Computed values

Compound; Space group; System; Functional; MFA antiferromagnetic transition temperature T_N by energy-mapping analysis [K]; Weiss constant from a fit to ordered spin states [K]; Magnon bandwidth W from a fit to the energies of magnetic configurations [meV]
cubic TaOsK2O6; Fm-3m, no. 225; transition: Néel; r2SCAN fit to orders; 401; -1141; 116